Formula	Symmetry	Method	Remark	Result
Sc2CSe	P63/mmc	PET-OMAD-S (machine-learned potential)	-	elastic stiffness c44 90.85 GPa; Poisson's ratio from the Hill-averaged bulk and shear moduli 0.203; polycrystalline longitudinal elastic wave velocity vl 6.918 km/s; transverse wave speed cT in a polycrystalline solid 4.224 km/s; elastic-constant Debye temperature TD 552.7 K
ScInSSe	R3m	DFT (PBEsol)	-	elastic stiffness c44 18.95 GPa; Poisson's ratio from the Hill-averaged bulk and shear moduli 0.267; polycrystalline longitudinal elastic wave velocity vl 3.986 km/s; transverse wave speed cT in a polycrystalline solid 2.248 km/s; elastic-constant Debye temperature TD 261.8 K
copper cadmium aluminum selenide CuCd2AlSe4	No. 121	PET-OMat-S (machine-learned potential)	-	elastic stiffness c44 27.37 GPa; Poisson's ratio from the Hill-averaged bulk and shear moduli 0.329; polycrystalline longitudinal elastic wave velocity vl 3.935 km/s; transverse wave speed cT in a polycrystalline solid 1.987 km/s; elastic-constant Debye temperature TD 224.5 K
ordered In0.2Ga0.6Al0.2Sb	No. 160	PET-OMAD-S (machine-learned potential)	-	elastic stiffness c44 21.53 GPa; Poisson's ratio from the Hill-averaged bulk and shear moduli 0.276; Vickers hardness HV from an empirical formula 3.720 GPa; polycrystalline longitudinal elastic wave velocity vl 3.858 km/s; transverse wave speed cT in a polycrystalline solid 2.148 km/s; elastic-constant Debye temperature TD 229.6 K
ordered Hg0.25Zn0.75Se0.5Te0.5	No. 160	Stillinger-Weber (force field)	-	elastic stiffness c44 23.40 GPa; Poisson's ratio from the Hill-averaged bulk and shear moduli 0.332; polycrystalline longitudinal elastic wave velocity vl 3.980 km/s; transverse wave speed cT in a polycrystalline solid 1.997 km/s; elastic-constant Debye temperature TD 223.3 K
calcium actinium gallium oxide CaAcGaO4	No. 107	MACE-MPA-0 (machine-learned potential)	-	elastic stiffness c44 70.46 GPa; Poisson's ratio from the Hill-averaged bulk and shear moduli 0.297; polycrystalline longitudinal elastic wave velocity vl 5.546 km/s; transverse wave speed cT in a polycrystalline solid 2.982 km/s; elastic-constant Debye temperature TD 414.0 K
strontium lanthanum ruthenium germanide SrLaRu2Ge2	No. 99	PET-OMAD-S (machine-learned potential)	-	elastic stiffness c44 31.24 GPa; Poisson's ratio from the Hill-averaged bulk and shear moduli 0.207; polycrystalline longitudinal elastic wave velocity vl 3.979 km/s; transverse wave speed cT in a polycrystalline solid 2.417 km/s; elastic-constant Debye temperature TD 284.2 K
vanadium tantalum molybdenum carbide V3Ta2MoC6	No. 99	SevenNet-0 (machine-learned potential)	-	elastic stiffness c44 39.93 GPa; Poisson's ratio from the Hill-averaged bulk and shear moduli 0.411; polycrystalline longitudinal elastic wave velocity vl 6.445 km/s; transverse wave speed cT in a polycrystalline solid 2.502 km/s; elastic-constant Debye temperature TD 391.0 K
lithium silver titanium selenide LiAg3TiSe4	No. 215	LDA+U	-	elastic stiffness c44 10.87 GPa; Poisson's ratio from the Hill-averaged bulk and shear moduli 0.343; polycrystalline longitudinal elastic wave velocity vl 3.231 km/s; transverse wave speed cT in a polycrystalline solid 1.580 km/s; elastic-constant Debye temperature TD 184.4 K
TiW2CN2	No. 156	hybrid DFT (HSE06)	-	elastic stiffness c44 223.0 GPa; Poisson's ratio from the Hill-averaged bulk and shear moduli 0.215; polycrystalline longitudinal elastic wave velocity vl 7.449 km/s; transverse wave speed cT in a polycrystalline solid 4.490 km/s; elastic-constant Debye temperature TD 685.7 K
lutetium gallium nitride LuGa4N5	No. 87	PET-OMAD-S+D3(BJ) (machine-learned potential)	-	elastic stiffness c44 153.6 GPa; Poisson's ratio from the Hill-averaged bulk and shear moduli 0.248; polycrystalline longitudinal elastic wave velocity vl 6.802 km/s; transverse wave speed cT in a polycrystalline solid 3.939 km/s; elastic-constant Debye temperature TD 604.5 K
indium selenide In2Se5	No. 87	PET-OMAD-S (machine-learned potential)	-	elastic stiffness c44 14.44 GPa; Poisson's ratio from the Hill-averaged bulk and shear moduli 0.154; polycrystalline longitudinal elastic wave velocity vl 2.918 km/s; transverse wave speed cT in a polycrystalline solid 1.866 km/s; elastic-constant Debye temperature TD 204.8 K
ordered NaIn0.5Al0.5S2	No. 82	PET-OMAD-S (machine-learned potential)	-	elastic stiffness c44 16.70 GPa; highest Γ-point phonon frequency of the simulation cell 436.5 cm⁻¹; Poisson's ratio from the Hill-averaged bulk and shear moduli 0.381; polycrystalline longitudinal elastic wave velocity vl 3.861 km/s; transverse wave speed cT in a polycrystalline solid 1.691 km/s; elastic-constant Debye temperature TD 196.4 K
ordered Mg0.5Zn0.5Sr	No. 225	DFT (PBEsol)	-	elastic stiffness c44 19.88 GPa; Drude ħω_p (rms average over x, y and z) 3.909 eV; (ρλ)_avg over directions 17.76 10⁻¹⁶ Ω m²; Poisson's ratio from the Hill-averaged bulk and shear moduli 0.242; polycrystalline longitudinal elastic wave velocity vl 3.506 km/s; transverse wave speed cT in a polycrystalline solid 2.046 km/s
TiSnTe4	I-4	PET-OMAD-S (machine-learned potential)	-	elastic stiffness c44 9.87 GPa; Poisson's ratio from the Hill-averaged bulk and shear moduli 0.317; polycrystalline longitudinal elastic wave velocity vl 2.123 km/s; transverse wave speed cT in a polycrystalline solid 1.099 km/s; elastic-constant Debye temperature TD 113.7 K
Ti-Mn-Ru compound Ti2Mn2Ru	No. 166	MACE-MPA-0 (machine-learned potential)	doubtful: it relaxed to a cell whose proportions differ from the given one's by over 8%	elastic stiffness c44 19.13 GPa; Poisson's ratio from the Hill-averaged bulk and shear moduli 0.385; polycrystalline longitudinal elastic wave velocity vl 5.429 km/s; transverse wave speed cT in a polycrystalline solid 2.350 km/s; elastic-constant Debye temperature TD 333.4 K